First-principles data

Crystal  Space group  Method  Orientationally averaged effective hole mass (harmonic average) [mₑ]
SnSi2C3  I-4m2  SCAN  0.427
Cd3S2Se  R3  PBE+D3  0.272